elementary step CH₃OH* + Br* → CH₃O* + HBr* on Mo(110); harmonic transition-state theory on RPBE//rev-vdW-DF2; log10 of the forward rate constant in s⁻¹ at 200 °C, per site at unit coverages -2.3; log10 of the forward rate constant in s⁻¹ at 300 °C, per site at unit coverages 0.3; log10 of the forward rate constant in s⁻¹ at 400 °C, per site at unit coverages 2.1; log10(k_rev/s⁻¹) at 300 °C, per site at unit coverages 9.9
elementary step cyclo[CCCH₂CHCHCCH₂CH]* → cyclo[CCCH₂CHCHCCHCH]* + H* on the Rh(111) surface; harmonic transition-state theory on rev-vdW-DF2 (remark: this method missed its lab check on barriers); log10(k_f/s⁻¹) at 200 °C 9.0; log10(k_f/s⁻¹) at 300 °C 9.7; log10(k_f/s⁻¹) at 400 °C 10.3; log10(k_rev/s⁻¹) at 300 °C, per site at unit coverages 5.8
the reaction CH3C(C)CCH* → CH3CC* + CHC* on Ru(0001); harmonic transition-state theory on optB88-vdW//rev-vdW-DF2 (remark: the same calculation in rev-vdW-DF2 missed its lab check on barriers); log10(k_f/s⁻¹) at 200 °C 0.0; log10(k_f/s⁻¹) at 300 °C 2.3; log10(k_f/s⁻¹) at 400 °C 4.0; log10(k_rev/s⁻¹) at 300 °C, per site at unit coverages 2.1
Cu(111)-mediated cleavage BHOCH(CH₂N(CH₃)₂)(CH₃)_ads → dmap_ads + BH_ads, dmap: 1-dimethylamino-2-propoxide; harmonic transition-state theory on RPBE//rev-vdW-DF2; log10(k_f/s⁻¹) at 200 °C -6.0; log10(k_f/s⁻¹) at 300 °C -2.7; log10(k_f/s⁻¹) at 400 °C -0.4; log10(k_rev/s⁻¹) at 300 °C, per site at unit coverages 8.6
reaction Ti(C6H6)2* → Ti(C6H6)* + C6H6* on Si-terminated C54-TiSi2(111) precovered with 17.6 Si per nm², slab cell with a surface area of 1.82 nm²; harmonic transition-state theory on r2SCAN+rVV10//rev-vdW-DF2 (remark: the same calculation in rev-vdW-DF2 missed its lab check on clean surfaces' barriers; the layer is metastable; DFT didn't follow the whole path); log10(k_f/s⁻¹) at 200 °C 6.1; log10(k_f/s⁻¹) at 300 °C 7.5; log10(k_f/s⁻¹) at 400 °C 8.5; reactive sticking coefficient at 300 °C (log10) 0.0
bond-breaking step that turns adsorbed Ni(CH₂CHCH₂) into adsorbed Ni(CH₂CHCH) plus hydrogen adatom on Al/Ni-terminated NiAl(110); harmonic transition-state theory on RPBE//rev-vdW-DF2; log10(k_f/s⁻¹) at 200 °C -2.5; log10(k_f/s⁻¹) at 300 °C 0.0; log10(k_f/s⁻¹) at 400 °C 1.8; log10(k_rev/s⁻¹) at 300 °C, per site at unit coverages 8.0
elementary step CH₃CHC(O)CCHCHC* + O* → CH₃CC(O)CCHCHC* + OH* on Ir(111); harmonic transition-state theory on r2SCAN+rVV10//rev-vdW-DF2 (remark: the same calculation in rev-vdW-DF2 missed its lab check on barriers); log10 of the forward rate constant in s⁻¹ at 200 °C, per site at unit coverages -0.4; log10 of the forward rate constant in s⁻¹ at 300 °C, per site at unit coverages 2.0; log10 of the forward rate constant in s⁻¹ at 400 °C, per site at unit coverages 3.7; log10(k_rev/s⁻¹) at 300 °C, per site at unit coverages 2.9
the reaction Rh(C2H5)F3* → Rh(C2H5)F2* + F* on Al/Rh-terminated RhAl(110); harmonic transition-state theory on rev-vdW-DF2 (remark: this method missed its lab check on barriers); log10(k_f/s⁻¹) at 200 °C 10.6; log10(k_f/s⁻¹) at 300 °C 11.2; log10(k_f/s⁻¹) at 400 °C 11.6; log10(k_rev/s⁻¹) at 300 °C, per site at unit coverages 8.8
reaction Al(N(CH3)2)2* → Al(N(CH3)2)* + N(CH3)2* on Al-terminated Al3Ti(110); harmonic transition-state theory on rev-vdW-DF2 (remark: this method missed its lab check on barriers); log10(k_f/s⁻¹) at 200 °C 1.7; log10(k_f/s⁻¹) at 300 °C 3.9; log10(k_f/s⁻¹) at 400 °C 5.4; log10(k_rev/s⁻¹) at 300 °C, per site at unit coverages 9.0
the reaction MoNCl* + H* → MoN* + HCl* on Mo/N-terminated β-Mo2N(001); harmonic transition-state theory on RPBE//rev-vdW-DF2 (remark: probably too high; only an estimate, as no saddle converged); log10 of the forward rate constant in s⁻¹ at 200 °C, per site at unit coverages -33.5; log10 of the forward rate constant in s⁻¹ at 300 °C, per site at unit coverages -25.2; log10 of the forward rate constant in s⁻¹ at 400 °C, per site at unit coverages -19.3; log10(k_rev/s⁻¹) at 300 °C, per site at unit coverages -2.9
the reaction AlH2(Me-amd)* → AlH2* + Me-amd* on Al/Co-terminated CoAl(110), Me-amd: N,N'-dimethylacetamidinate; harmonic transition-state theory on r2SCAN+rVV10//rev-vdW-DF2 (remark: the same calculation in rev-vdW-DF2 missed its lab check on barriers; the path may rise further; a much lower path may exist; only an estimate, as no saddle converged; the slab's lower magnetic state isn't used); log10(k_f/s⁻¹) at 200 °C -4.7; log10(k_f/s⁻¹) at 300 °C -2.2; log10(k_f/s⁻¹) at 400 °C -0.5; log10(k_rev/s⁻¹) at 300 °C, per site at unit coverages 6.5; reactive sticking coefficient at 300 °C (log10) 0.0
the reaction SiFCH3* → SiCH3* + F* on Si-terminated CoSi2(111); harmonic transition-state theory on RPBE//rev-vdW-DF2; log10(k_f/s⁻¹) at 200 °C 4.2; log10(k_f/s⁻¹) at 300 °C 5.7; log10(k_f/s⁻¹) at 400 °C 6.8; log10(k_rev/s⁻¹) at 300 °C, per site at unit coverages 5.4
hydrogen transfer from adsorbed CH₂CH to the Si-terminated (10-11) surface of hexagonal MoSi₂ to form adsorbed CH₂C; harmonic transition-state theory on r2SCAN+rVV10//rev-vdW-DF2 (remark: the same calculation in rev-vdW-DF2 missed its lab check on barriers); log10(k_f/s⁻¹) at 200 °C 2.1; log10(k_f/s⁻¹) at 300 °C 4.0; log10(k_f/s⁻¹) at 400 °C 5.4; log10(k_rev/s⁻¹) at 300 °C, per site at unit coverages 2.9
the reaction Ta(HN(CH3)2)N* → TaN* + HN(CH3)2* on N-terminated ε-TaN(10-11); harmonic transition-state theory on r2SCAN+rVV10//rev-vdW-DF2 (remark: the same calculation in rev-vdW-DF2 missed its lab check on barriers); log10(k_f/s⁻¹) at 200 °C 4.4; log10(k_f/s⁻¹) at 300 °C 5.9; log10(k_f/s⁻¹) at 400 °C 7.0; log10(k_rev/s⁻¹) at 300 °C, per site at unit coverages 5.0
decomposition of adsorbed SiCl₃N(C(CH₃)(NCH₃))(CH₃) to adsorbed Me-amd and SiCl₃ on Ni-terminated δ-phase Ni₂Si(100) (lattice parameters b < a < c), Me-amd: N,N'-dimethylacetamidinate; harmonic transition-state theory on RPBE//rev-vdW-DF2 (remark: a lower, chelated state may have been missed; DFT didn't follow the whole path; further bonds break past the saddle; the reactant is unbound in this method, so this means little); log10(k_f/s⁻¹) at 200 °C 4.7; log10(k_f/s⁻¹) at 300 °C 6.0; log10(k_f/s⁻¹) at 400 °C 6.9
reaction Al(Me-amd)Cl2* → Al(Me-amd)Cl* + Cl* on Al-terminated RuAl(100), Me-amd: N,N'-dimethylacetamidinate; harmonic transition-state theory on rev-vdW-DF2 (remark: this method missed its lab check on barriers); log10(k_f/s⁻¹) at 200 °C 8.6; log10(k_f/s⁻¹) at 300 °C 9.5; log10(k_f/s⁻¹) at 400 °C 10.1; log10(k_rev/s⁻¹) at 300 °C, per site at unit coverages 12.6; reactive sticking coefficient at 300 °C (log10) 0.0
SiF₂I₂(a) → SiFI₂(a) + F(a) on the Si-terminated (110) face of Mo₃Si; harmonic transition-state theory on RPBE//rev-vdW-DF2; log10(k_f/s⁻¹) at 200 °C -1.7; log10(k_f/s⁻¹) at 300 °C 0.8; log10(k_f/s⁻¹) at 400 °C 2.7; log10(k_rev/s⁻¹) at 300 °C, per site at unit coverages -3.0; reactive sticking coefficient at 300 °C (log10) -12.1
the reaction SiF2I2* → SiFI2* + F* on Si-terminated PtSi(011) (axes b < a < c); harmonic transition-state theory on optB88-vdW//rev-vdW-DF2 (remark: the same calculation in rev-vdW-DF2 missed its lab check on barriers; a lower path, on which other bonds change too, may exist; further bonds break past the saddle); log10(k_f/s⁻¹) at 200 °C 5.9; log10(k_f/s⁻¹) at 300 °C 7.1; log10(k_f/s⁻¹) at 400 °C 8.0; log10(k_rev/s⁻¹) at 300 °C, per site at unit coverages -4.0; reactive sticking coefficient at 300 °C (log10) -5.0
the reaction CH2C* → CHC* + H* on Co(0001); harmonic transition-state theory on RPBE//rev-vdW-DF2; log10(k_f/s⁻¹) at 200 °C 5.3; log10(k_f/s⁻¹) at 300 °C 6.6; log10(k_f/s⁻¹) at 400 °C 7.5; log10(k_rev/s⁻¹) at 300 °C, per site at unit coverages 5.6
the reaction CH2NH* → CHNH* + H* on Co/Si-terminated CoSi(100); harmonic transition-state theory on optB88-vdW//rev-vdW-DF2 (remark: the same calculation in rev-vdW-DF2 missed its lab check on barriers); log10(k_f/s⁻¹) at 200 °C 6.0; log10(k_f/s⁻¹) at 300 °C 7.3; log10(k_f/s⁻¹) at 400 °C 8.2; log10(k_rev/s⁻¹) at 300 °C, per site at unit coverages 10.3; reactive sticking coefficient at 300 °C (log10) 0.0
elementary step NH₂* → NH* + H* on the Al-terminated (110) surface of γ-TiAl; harmonic transition-state theory on rev-vdW-DF2 (remark: this method missed its lab check on barriers); log10(k_f/s⁻¹) at 200 °C 5.0; log10(k_f/s⁻¹) at 300 °C 6.4; log10(k_f/s⁻¹) at 400 °C 7.4; log10(k_rev/s⁻¹) at 300 °C, per site at unit coverages -0.4